LaAgCu in C2/m by DFT-r2SCAN -> volume 22.0 Å³/atom
Ba2VS4 in P21/m by DFT-r2SCAN -> volume 27.7 Å³/atom
In3GaAl2Te6 in Cm, #8 by r2SCAN+D3(BJ) -> volume 33.4 Å³/atom
CsKNaI3 in C2/m, #12 by DFT-r2SCAN -> volume 45.0 Å³/atom
Zr4AgAu3Zn8 in Imm2, #44 by PET-OMAD-S (machine-learned potential) -> volume 16.5 Å³/atom
Sr2SnSb2 in P4/mbm, #127 by r2SCAN+SOC -> volume 32.8 Å³/atom
VNi in Cmmm, #65 by DFT-r2SCAN -> volume 11.6 Å³/atom
Hf3In4 in P4/mbm, #127 by DFT-PBEsol -> volume 22.6 Å³/atom